Simulation summary

Formula; Symmetry; Case; Method; Remark; Result
gaseous MeOCH2CH2OMe; -; name: 1,2-dimethoxyethane; B2GP-PLYP-D3(BJ)//ωB97X-D3(BJ); -; "vertical ionization potential 9.65 eV; adiabatic IE 8.84 eV"
Hf₀.₅Zr₀.₅O₂ in the tetragonal P42/nmc structure with Al replacing 3.12% of the cations and F replacing 1.56% of the anions; -; stress-free, Zr₁₆Hf₁₅AlO₆₃F SQS supercell, one configuration; HSE; "the same calculation in r2SCAN+rVV10 missed its lab check; the tetragonal cell is distorted, and is tetragonal only on average; functionals disagree widely"; "mean static dielectric constant at fixed strain 29.3; smallest principal component of the clamped static dielectric tensor 18.3; intermediate principal static dielectric constant at constant strain 34.4; largest principal static dielectric constant at fixed strain 35.3"
TiN(111) with θ(O) = 1 at the next N sites and θ(H) = 1/3 on top of the O; -; reaction O-H* + Mo(cht)(CO)3 → O-Mo(CO)3(cht·H)* (Mo(cht)(CO)3 = tricarbonyl(cycloheptatriene)molybdenum), 0.93 nm² supercell; r²SCAN+rVV10; crowded by its periodic images; "d_TS(H–C) of the bond formed in the reaction 1.37 Å; d_TS(Mo–O) of the bond formed in the reaction 2.31 Å; d_TS(O–H) of the bond cleaved in the reaction 1.21 Å; lower bound on the magnitude of the imaginary vibrational frequency at the transition state 1275 cm-1; zero-point vibrational energy (ZPVE) correction to the transition-state energy vs separated reactants -0.16 eV"
cleavage of hydrogen from surface-bound SiH₄, with SiH₃ and H both staying adsorbed, on tetragonal WSi₂(112) terminated by silicon; -; -; optB88-vdW//rev-vdW-DF2; the same calculation in rev-vdW-DF2 missed its lab check; "reaction barrier measured from the adsorbed reactant 0.55 eV; apparent activation energy relative to the gas-phase reactant 0.27 eV"
*CH₃CCHC(CH₂)O → *CH₃CCHCCH₂ + *O on the Ni/Si-terminated NiSi(111) facet; -; -; rev-vdW-DF2; not checked against measurements; reaction energy for separately adsorbed reactants and products -1.31 eV
Rh; Fm3̄m; under uniaxial strain perpendicular to (100), in-plane lattice parameters fixed; GGA-PBEsol; past the first instability in r2SCAN; "tensile Cauchy stress σ at a strain of 30% 44.9 GPa; tensile Cauchy stress σ at a strain of 33% 44.1 GPa"
polar orthorhombic (Pca21) ZrO₂ with Sc on 6.25% of the cation sites and compensating vacancies on 1.56% of the O sites; -; (001) layer, +2% biaxial strain, one quasi-random Zr₃₀Sc₂O₆₃ structure, lowest polarization-inversion path found with no constraint on the path, 32 formula units; HSE06 on r²SCAN+rVV10 geometries; -; computed band-gap energy (at the transition state) 5.13 eV
Dy₂O₃ (dysprosium oxide); Ia3̄; boron substituting for dysprosium, Wyckoff 8a site, 6-fold coordinated by O, mean neighbour distance 2.28 Å; G0W0@r²SCAN + r²SCAN relaxation energies; "an unsure finite-size correction; the carriers may be the host's own; a charge may not be stable; the host's gap may be too narrow; the carriers probably lie mostly on the host's atoms; not converged with the cell's size; not checked against measurements; 4f levels left out"; (3+/4+) defect level above the top of the valence band 0.94 eV
NbAu₂ intermetallic; P6/mmm; -; TASK; "not checked against measurements; the lattice has imaginary phonons at 295 K in one or more functionals"; "spin-summed Fermi surface area 17.1 Å⁻²; mean Fermi velocity v_F 8.21 ×10⁵ m/s; DOS at E_F 0.254 states/(eV atom)"
the reaction AlH(CH3)* → Al(CH3)* + H* on Al/Co-terminated CoAl(110); -; -; r²SCAN+rVV10//rev-vdW-DF2; "the same calculation in rev-vdW-DF2 missed its lab check; the slab's lower magnetic state isn't used"; reaction barrier measured from the adsorbed reactant 0.04 eV
electron-induced heterolytic cleavage ReO₃(OH) → ReO₂(OH)⁺ + O⁻ in the gas phase; -; -; PBE0-D3(BJ)//ωB97X-D3(BJ); not checked against measurements; thermochemical threshold at 0 K 13.91 eV
freestanding (100)-oriented film of θ-phase Al₂O₃ (C2/m, 6 cation layers thick); -; indexed using lattice parameters 11.8, 2.9 and 5.6 Å, 2×1 simulation cell, 2 H₂O per 33 Å² added to each of the two surfaces; r²SCAN on r²SCAN+rVV10 geometries; the same calculation in r2SCAN+rVV10 missed its lab check; "specific surface energy (mean of both faces, relative to the crystal and free H2O at 0 K) 0.04 J/m^2; energy of adsorption on the initially bare film, per H₂O (negative when energetically favoured) -0.764 eV"
wurtzite Al₀.₆₇Sc₀.₃₃N with 25% Ga on the cation sublattice; -; zero external stress, random alloy modelled by one Al₂₀Sc₁₆Ga₁₂N₄₈ SQS, no domain walls; HSE; not checked against measurements; "C11 306 GPa; C12 146 GPa; C13 129 GPa; C33 223 GPa; C44 95 GPa"
wurtzite GaN with 33.3% La on the cation sublattice; -; (0001) thin film under +1% biaxial strain, one quasirandom Ga₃₂La₁₆N₄₈ supercell, monodomain state; r²SCAN; the same calculation in r2SCAN+rVV10 missed its lab check; d33,f (clamped film, out-of-plane) 5.26 pm/V
gas-phase formation of Pt(SiH₃)Cl(CO)₂ and HCl from PtCl₂(CO)₂ and SiH₄ by silylation; -; -; PBE0-D3(BJ)//ωB97X-D3(BJ); not checked against measurements; TS enthalpy at 298 K relative to separated reactants (singlet pathway, step 2 of 2) 88.1 kJ mol⁻¹
Si₀.₅Ge₀.₅(100) with 1.6 O atoms per nm² adsorbed onto its 2×1 phase of doubly Cl-occupied dimers (one Cl on each atom); -; removal of one surface atom as GeCl(g), 1.23 nm² surface cell; r²SCAN+rVV10; "not checked against measurements; a rebuilt layer, which a real surface needn't reach; an upper bound; one random arrangement of the alloy"; lowest-energy removal cost among the sites examined, any ligands taken off the surface 4.42 eV
otherwise clean Ge(001)-2×1; -; reaction I* + H* → HI(g) (recombinative desorption) at facing atoms of two dimer rows (Ge-I and Ge-H), 2.56 nm² cell; r²SCAN+rVV10; -; zero-point energy correction to the reaction energy to the separated products -0.08 eV
reaction RhH(CO)(g) + e⁻ → Rh(CO)⁺(g) + H(g) + 2e⁻; -; -; B2GP-PLYP-D3(BJ)//ωB97X-D3(BJ); not checked against measurements; thermochemical threshold at 0 K 10.70 eV
β-Ga₂O₃; -; manganese substituting for gallium, ground-state structure at each charge state q; HSE; "the supercell may bias an open shell's anisotropy; not checked against measurements"; "minimum principal component of the elastic dipole tensor, charge state +1, Fermi level at the valence band maximum (positive for expansion) -3.9 eV; intermediate principal component of the defect elastic dipole in charge state +1, Fermi energy at the valence-band maximum, positive for a defect that expands the host -3.5 eV; elastic dipole tensor, max. principal value (q = +1, E_F at VBM, > 0 for expansion) -2.7 eV"
gaseous TiCp(NMe2)3; -; name: (cyclopentadienyl)tris(dimethylamido)titanium; ωB97M-V//ωB97X-D3(BJ); not checked against measurements; "vertical ionization potential 7.05 eV; adiabatic IE 6.55 eV; electron affinity E(optimized neutral) − E(optimized anion) 0.77 eV; vertical detachment energy (VDE) of the anion 1.19 eV"
amorphous HfO₂ with 6.7 OH per 100 Å² of surface; -; "(cyclopentadienyl)tris(dimethylamido)hafnium adsorbed on a full inhibitor layer of 3-hexyne (bound by hexyne + H* → C6H11*; 2.5 per nm²), 1.19 nm² supercell"; transition-state theory on optB88-vdW//r²SCAN+rVV10; "not checked against measurements; one patch of a glass that a learned potential made; with estimated vibrations"; "molecular desorption activation energy from the local Arrhenius slope at 250 °C 0.90 eV; log10(k_des/s⁻¹) for molecular desorption at 150 °C 8.3; log10(k_des/s⁻¹) for molecular desorption at 250 °C 10.4; log10(k_des/s⁻¹) for molecular desorption at 350 °C 11.8"
amorphous In-Ga-Zn oxide (In:Ga:Zn = 10:1:1); -; "O atom (bonded to 3 In; 3.08 Å from the defect) at an O vacancy (charge 0; the missing O was bonded to 3 In; nearest metals In at 1.8 Å, In at 1.8 Å, In at 3.0 Å, In at 3.2 Å and In at 3.5 Å)"; HSE06 on r²SCAN geometries; "such values missed their lab check; a learned potential made the glass"; ¹⁷O quadrupolar coupling constant C_Q 5.38 MHz
isolated H atom on a freestanding graphene monolayer with a single C vacancy defect; -; -; transition-state theory on RPBE-D3(0) on r²SCAN+rVV10 geometries; "not checked against measurements; only between two bound sites, not for getting free; leaving the opening costs more; rough, by a factor of ten or more; no tunnelling"; "log₁₀(k/s⁻¹) for through-sheet barrier crossing from the landing site at 25 °C 0.0; log₁₀(k/s⁻¹) for through-sheet barrier crossing from the landing site at 400 °C 7.4"
polar orthorhombic (Pca21) HfO2 with Ce on 6.25% of the cation sites; -; (001) film at -3% biaxial strain, one quasi-random Hf30Ce2O64 cell, single domain, axis 1 the long one and 3 along the polarization as counted from fluorite; r²SCAN; "not checked against measurements; functionals disagree widely"; piezoelectric constant e33 -0.41 C m⁻²
L21 CuNi₂Sb; -; cell and coordinates from the r²SCAN meta-GGA; r²SCAN+SOC; the lattice has imaginary phonons at 295 K in one or more functionals; "G/A (ballistic) across (001) 0.998 ×10¹⁵ S/m²; G/A (ballistic) across (110) 0.971 ×10¹⁵ S/m²; G/A (ballistic) across (111) 0.984 ×10¹⁵ S/m²"
gas-phase dissociative ionization e⁻ + GaMe2(iBu) → GaMe2 + iBu⁺ (rearranged) + 2 e⁻; -; -; B2GP-PLYP-D3(BJ)//ωB97X-D3(BJ); not checked against measurements; thermochemical threshold at 0 K 9.55 eV
HfSiTe; P4/nmm; r2SCAN structure; HSE; without dispersion, so weakly bound layers or chains may lie too far apart; mean Fermi velocity v_F 8.86 ×10⁵ m/s
NO-covered Si-terminated NbSi₂(101̄2); -; surface cell area 1.53 nm²; r²SCAN+rVV10//rev-vdW-DF2; "not checked against measurements; the surface itself rearranges; at best metastable in rev-vdW-DF2; lies above a mixture of thinner and denser layers in rev-vdW-DF2; may be too high, as it was run without spin"; coverage-averaged adsorption energy at 9.1/nm², per adsorbate, negative when stable -2.17 eV
CH₃N(CH₂)NH₂(ads) → CH₂N(CH₂)NH₂(ads) + H(ads) on the Ir(111) surface; -; -; optB88-vdW//rev-vdW-DF2; not checked against measurements; reaction energy for separately adsorbed reactants and products -0.20 eV
CH₃Br adsorbed on the Si-terminated TaSi₂(101̄2) surface; -; -; rev-vdW-DF2; this method missed its lab check; "surface binding energy of the adsorbate, E_b (negative if bound) -0.44 eV; formation energy E_f with respect to gaseous CH₄, HBr and H₂ 0.32 eV"
addition channel of the gas-phase OsO₄ + H₂O reaction leading to OsO₃(OH)₂; -; -; PW6B95-D3(BJ)//ωB97X-D3(BJ); not checked against measurements; singlet TS enthalpy relative to isolated reactants (T = 298 K) 112.2 kJ mol⁻¹
gas-phase ion-pair formation e⁻ + InMeF(dmp) → InF(dmp)⁺ + CH3⁻ + e⁻; -; dmp: 3-dimethylaminopropyl; r²SCAN-D4//ωB97X-D3(BJ); not checked against measurements; thermochemical threshold at 0 K 8.63 eV